{"formula": "Mn2Pt8Zn", "sg": "C2/m", "xc": "r2SCAN", "average Bader charge of Mn [e]": 1.05, "average Bader charge of Pt [e]": -0.36, "average Bader charge of Zn [e]": 0.77}
{"formula": "Ag5SbTe6", "sg": "C2/m", "xc": "r2SCAN+rVV10", "average Bader charge of Ag [e]": 0.19, "average Bader charge of Sb [e]": 0.57, "average Bader charge of Te [e]": -0.25}
{"formula": "Hf3Ti2Rh3", "sg": "P63/mcm", "xc": "r2SCAN", "average Bader charge of Hf [e]": 1.31, "average Bader charge of Ti [e]": 1.20, "average Bader charge of Rh [e]": -2.11}
{"formula": "Zr2FePdBi2", "sg": "No. 122", "xc": "r2SCAN", "average Bader charge of Zr [e]": 1.48, "average Bader charge of Fe [e]": -0.81, "average Bader charge of Pd [e]": -1.18, "average Bader charge of Bi [e]": -0.48}
{"formula": "Nb5Ru6Al", "sg": "Immm", "xc": "r2SCAN", "average Bader charge of Nb [e]": 1.16, "average Bader charge of Ru [e]": -1.28, "average Bader charge of Al [e]": 1.86}
{"formula": "Ca2Au2Sn", "sg": "P4/mbm", "xc": "r2SCAN", "average Bader charge of Ca [e]": 1.41, "average Bader charge of Au [e]": -1.19, "average Bader charge of Sn [e]": -0.44}
{"formula": "MnFe3Al", "sg": "No. 14", "xc": "r2SCAN", "average Bader charge of Mn [e]": 0.05, "average Bader charge of Fe [e]": -0.34, "average Bader charge of Al [e]": 0.96}
{"formula": "RhCu4Zn5", "sg": "No. 123", "xc": "r2SCAN", "average Bader charge of Rh [e]": -0.56, "average Bader charge of Cu [e]": -0.15, "average Bader charge of Zn [e]": 0.23}